Tl$_{2}$VSCl$_{5}$ [I4mm, No. 107] (same cell size and shape as Tl$_{2}$TaSCl$_{5}$) was studied in GGA-PBEsol, where its electron effective mass equals 1.64 m_e.